| Crystal | Case | Theory | Remark | a-axis lattice parameter [angstrom] |
|---|---|---|---|---|
| zinc-blende Al₀.₆₇Sc₀.₃₃N co-doped with 4.17% Ti on the cation sublattice and 4.17% C on the anion sublattice | zero external stress, random alloy modelled by one Al₃₀Sc₁₆Ti₂C₂N₄₆ SQS | LDA | not checked against measurements | 4.511 |